[HSE06 hybrid DFT] CuZn2Al intermetallic (I4/mmm, No. 139), neutral Zn-site vacancy, supercell of 36 atoms: N(E) within ~0.4 eV of EF = 0.284 states/eV per atom
[N12] skutterudite SrPt4Ge12, Ga on the Ge site, on 1 of 24 sublattice sites: N(E) within ~0.4 eV of EF = 0.468 states/eV per atom
[optPBE-vdW] Zr2TiSnS2Se6 (P1, No. 1): N(E) within ~0.4 eV of EF = 0.226 states/eV per atom
[DFT (PBEsol)] titanium cobalt germanide (TiCoGe) (P31m, No. 157), Ga on the Ge site (next to 6 Co and 3 Ti), on 1 of 9 sublattice sites: N(E) within ~0.4 eV of EF = 0.773 states/eV per atom, spin polarization near EF = 1.58 %, net μ_spin per cell = 0.731 μB, largest atomic spin magnetic moment = 0.096 μB
[DFT (PBEsol)] LaCuO3 (R-3c), Te substituting for Cu, 1 in 8: N(E) within ~0.4 eV of EF = 0.272 states/eV per atom
[DFT (PBEsol)] Mg5Zn (R32), neutral Zn vacancy, 48-atom cell (remark: doubtful): N(E) within ~0.4 eV of EF = 0.349 states/eV per atom
[r²SCAN+D3(BJ)-ATM] HfSc17Ge6N6 (Amm2, No. 38): N(E) within ~0.4 eV of EF = 0.589 states/eV per atom
[DFT (PBEsol)] CsNa2Bi intermetallic (Pmmn, No. 59): N(E) within ~0.4 eV of EF = 0.390 states/eV per atom
[r²SCAN+rVV10] La3Ru (Pnma), Os substituting for Ru, 1 in 8: N(E) within ~0.4 eV of EF = 1.057 states/eV per atom
[r2SCAN meta-GGA] Y5BSe4 (I4/m), Sc substituting for Y (next to 2 B and 4 Se), 1 in 15: N(E) within ~0.4 eV of EF = 0.330 states/eV per atom
[r2SCAN meta-GGA] Pd2In intermetallic (Pnma, No. 62): N(E) within ~0.4 eV of EF = 0.389 states/eV per atom
[r2SCAN meta-GGA] calcium manganese ruthenium silicide (CaMnRuSi2) (I-4m2, No. 119), Ga on the Si site, on 1 of 10 sublattice sites: N(E) within ~0.4 eV of EF = 0.485 states/eV per atom, spin polarization near EF = -15.87 %, net μ_spin per cell = 14.02 μB, largest atomic spin magnetic moment = 3.303 μB
[r2SCAN meta-GGA] Ge5Si3C6 (Cm): N(E) within ~0.4 eV of EF = 0.101 states/eV per atom
[r²SCAN+SOC] Pd16TaIn15 intermetallic (Fm-3m, No. 225): N(E) within ~0.4 eV of EF = 0.404 states/eV per atom
[r2SCAN meta-GGA] TiTaCo2Al4 intermetallic (Pmm2, No. 25), neutral Ti-site vacancy, supercell of 32 atoms: N(E) within ~0.4 eV of EF = 0.555 states/eV per atom
[vdW-DF] La6Sn2NO (Fm-3m, No. 225), Al on the Sn site, on 1 of 8 sublattice sites: N(E) within ~0.4 eV of EF = 0.762 states/eV per atom
[r²SCAN+rVV10] V2MoCo intermetallic (Fm-3m, No. 225), neutral vanadium on the Co site, supercell of 32 atoms: N(E) within ~0.4 eV of EF = 0.765 states/eV per atom, spin polarization near EF = 29.72 %, net μ_spin per cell = 5.389 μB, largest atomic spin magnetic moment = 1.534 μB
[HSE06 hybrid DFT] lutetium platinum arsenide (LuPtAs) (P6_3/mmc, No. 194): N(E) within ~0.4 eV of EF = 0.174 states/eV per atom
[v2-sregTM] ordered Hf0.75Zr0.25N (P-6m2, No. 187), C on the N site (next to 6 Hf), on 1 of 16 sublattice sites: N(E) within ~0.4 eV of EF = 0.247 states/eV per atom
[r2SCAN meta-GGA] Ti3ZnN2 (P63/mmc), neutral Zn vacancy, 48-atom cell: N(E) within ~0.4 eV of EF = 0.545 states/eV per atom
[DFT (PBEsol)] L21 MnCo2Ge, As on the Mn site, on 1 of 8 sublattice sites: N(E) within ~0.4 eV of EF = 0.419 states/eV per atom, spin polarization near EF = 42.33 %, net μ_spin per cell = 38 μB, largest atomic spin magnetic moment = 3.090 μB
[HSE06 hybrid DFT] CaB2NbO6 (R-3, No. 148), neutral interstitial B, supercell of 40 atoms: N(E) within ~0.4 eV of EF = 0.222 states/eV per atom
[HSE06 hybrid DFT] calcium antimonide (CaSb2) (Fddd, No. 70), As on the Sb site (next to 4 Ca and 8 Sb), on 1 of 16 sublattice sites (remark: doubtful: the cells may differ in a second way, such as a distortion that only some of them made, so their differences needn't come from the stated change): N(E) within ~0.4 eV of EF = 0.207 states/eV per atom
[r2SCAN meta-GGA] HfPtGa intermetallic (P-62c, No. 190), Ta on the Hf site, on 1 of 12 sublattice sites: N(E) within ~0.4 eV of EF = 0.293 states/eV per atom
[EV93] Ti3Pd5 intermetallic (P4/mmm, No. 123), Cd on the Ti site (next to 9 Pd and 5 Ti), 16.7% Cd doping: N(E) within ~0.4 eV of EF = 0.704 states/eV per atom
[r²SCAN+rVV10] CaCo2SiGe (I4mm, No. 107), As on the Si site, on 1 of 5 sublattice sites: N(E) within ~0.4 eV of EF = 0.457 states/eV per atom
[optB86b-vdW] Co2AuTe4 (I41/amd), Ni substituting for Co, 1 in 8: N(E) within ~0.4 eV of EF = 0.438 states/eV per atom
[TM] Ti8Al3 intermetallic (C2/m, No. 12): N(E) within ~0.4 eV of EF = 1.064 states/eV per atom
[DFT (PBEsol)] LaAg9Zn3 intermetallic (P-1, No. 2), Pb on the Ag site (10-fold site), on 1 of 18 sublattice sites: N(E) within ~0.4 eV of EF = 0.390 states/eV per atom
[r2SCAN meta-GGA] IrAl3 (P63/mmc), As substituting for Ir, 5.56% As: N(E) within ~0.4 eV of EF = 0.187 states/eV per atom
[r²SCAN-L] ruthenium iridium oxide (RuIr3O8) (R-3, No. 148): N(E) within ~0.4 eV of EF = 0.621 states/eV per atom
[DFT-LDA] Sc3GeS2 (P-3m1, No. 164), Bi on the Ge site, on 1 of 4 sublattice sites: N(E) within ~0.4 eV of EF = 0.452 states/eV per atom